DFT results

We ran DFT (PBEsol) on Ca2Mg2OF6 in Pmmn (-2% biaxial strain in the (001) plane) and found that its average volume per atom is 12.0 Å³/atom.
When Li2SrTaNbO7 in Cmmm is calculated with DFT (PBEsol), the average electron effective mass is 0.41 m_e.
When V₄LiNaO₁₀ in Pm is calculated with r2SCAN meta-GGA, the calculated E_CBM − E_VBM over the mesh k-points only (may exceed the true E_g, taken as 0 if below 0.1 eV) is 0.54 eV.
When Sc₇Mg in P6̄m2 is calculated with PET-OMat-S (machine-learned potential), the average volume per atom is 24.5 Å³/atom.